Simulation summary

With RPBE//r²SCAN+rVV10, we obtain for the reaction ScBr* + F* + SiBr4(g) → ScBr2* + SiFBr3(g) at a top Sc atom (originally bonded to 5 F) on ScF₃(100) at its fivefold site (1.62 nm² cell) (remark: not checked against measurements; a state may be metastable) a reaction energy for uptake of the ligand of 0.20 eV.
Calculations on hydroxylated α-quartz SiO₂(0001) with 9.7 geminal silanols per nm², after adsorption of 0.7 HCl per nm² (1.44 nm² cell) with r²SCAN+rVV10 (remark: from a provisional projection) yield an average Cl–H ICOHP of added Cl bonded to 1 H of -7.37 eV and a mean Cl-H bond order (ICOBI) for added Cl bonded to 1 H of 0.79.
Calculations on a C interstitial paired with a substitutional Si atom in carbon (Fd-3m, #227) (charge -2, Cs symmetry, local vibrational mode: the 2nd highest of 2) with r2SCAN meta-GGA yield a kinetic energy distribution (KED) fraction for the C atom in the defect of 0.60, an E_kin(atom)/E_kin(mode) for C at 1.38 Å from the defect's C (higher ratio of 2 such atoms) of 0.22, a kinetic energy distribution (KED) fraction of the mode for C at 1.38 Å from the defect C (lower-share atom of 2) of 0.14, an E_kin(atom)/E_kin(mode) for one C at 1.32 Å from the defect C of 0.02 and a displacement angle θ relative to ⟨111⟩ (defect C) of 12 °.
Calculations on a C atom (in C3H9Si; bonded to 3 H and Si; one of 3 alike) of the adsorbed product of the step Si-H* + SiMe3(NMe2) → Si-SiMe3* + HNMe2 on Si(110), with one H on each top Si atom (coverage 0.80 per nm²) with r²SCAN ΔSCF on r²SCAN+rVV10 geometries (remark: not checked against measurements; the product may have lower forms) yield a shift in carbon 1s binding energy from its value for C bonded to 3 H and one Si in N,N-dimethyltrimethylsilylamine vapour of -1.00 eV, an initial-state contribution to the C 1s core-level shift relative to C bonded to 3 H and Si in gas-phase SiMe3(NMe2) of 0.51 eV and a final-state contribution to the C 1s core-level shift relative to C bonded to 3 H and Si in gas-phase SiMe3(NMe2) of -1.51 eV.
With HSE06 on r²SCAN geometries, we obtain for an O atom (bonded to 1 In, 1 Ga and 1 Zn at 1.84 to 2.17 Å) (the higher in coupling of 2 such) in In-Ga-Zn oxide (amorphous, 1:1:2 metal atomic ratio) (defect-free, quenched sample 1) (remark: such values missed their lab check; a learned potential made the glass) a ¹⁷O NMR quadrupolar coupling parameter C_Q of 6.16 MHz.
Calculations on [Cd(CH₂N₅)(H₂O)₅]+ (solvent: water) (distorted octahedral, singlet, ligand bound by 1 ring N; ligand, in any protonation state: 5-aminotetrazolate) with B3LYP-D4/C-PCM with no outer waters yield an O-H bond distance (most positive H) of 0.972 Å, a ZPVE of 457.3 kJ mol⁻¹ and a CN of Cd of 6.
With r2SCAN meta-GGA, we obtain for Ge on Al's site at the inversion domain boundary of the type IDB* on (10-10) in aluminium nitride (P6₃mc, #186) (charge +1) a QTAIM charge of Ge in the site adjacent to the fault plane of 2.08 e, a dNN(Ge), site closest to fault plane of 1.859 Å, a Bader charge of Ge far from the fault of 2.08 e and a shortest bond length of Ge in the bulk-like region away from the fault of 1.871 Å.
With PBE0-D3(BJ), we obtain for the gas-phase reaction cyclo[CH(SiH3)CHCHCHCH] → cyclo[C(SiH2)CHCHCHCH] + H2 an imaginary frequency of the transition state (magnitude) of 1354 cm⁻¹, a stretched C-H bond length in the TS geometry (bond breaking) of 1.751 Å, a stretched Si-H bond length in the TS geometry (bond breaking) of 1.724 Å and a forming H–H bond length in the transition state of 0.988 Å.